{"compound": "monoclinic Ca2HfTaN4", "space_group": "P2/m", "method": "r2SCAN", "450 nm reflectance [%]": 25, "550 nm reflectance [%]": 14, "633 nm reflectance [%]": 8, "650 nm reflectance [%]": 7}
{"compound": "rhombohedral In3Ga3Bi", "space_group": "R-3", "method": "r2SCAN", "450 nm reflectance [%]": 83, "550 nm reflectance [%]": 82, "633 nm reflectance [%]": 82, "650 nm reflectance [%]": 82}
{"compound": "tetragonal Mg2NiRh2PdZn2", "space_group": "P-4m2", "method": "r2SCAN", "450 nm reflectance [%]": 53, "550 nm reflectance [%]": 56, "633 nm reflectance [%]": 59, "650 nm reflectance [%]": 59}
{"compound": "Sc6P5S", "space_group": "C2/m", "method": "r2SCAN", "450 nm reflectance [%]": 38, "550 nm reflectance [%]": 40, "633 nm reflectance [%]": 38, "650 nm reflectance [%]": 37}